{"compound": "TlFe2S3", "space_group": "P21/m", "system": "(100) surface, ending in S over Tl", "method": "r²SCAN", "azimuthally averaged tensile surface stress [N/m]": 0.0}